Q: What does r2SCAN give for orthorhombic TiPd martensite ((100) biaxial strain, ε = +1.2%) (remark: without LO-TO splitting)?
A: The highest-frequency Γ mode without LO–TO splitting is 241 1/cm.

Task: estimate the PET-MAD-S 1.6 (machine-learned potential) result for ZrPdCu [I4mm, tetragonal] (remark: without LO-TO splitting).
Answer: highest-frequency Γ mode without LO–TO splitting 202 1/cm

Q: What does PBEsol give for Ta5Re [P4/mmm, tetragonal] (remark: without LO-TO splitting)?
A: The highest-frequency Γ mode without LO–TO splitting is 191 1/cm.

Task: estimate the PBEsol+D3 result for ordered In0.25Ga0.25Al0.5Sb [P-4m2, tetragonal] (remark: without LO-TO splitting).
Answer: highest-frequency Γ mode without LO–TO splitting 334 1/cm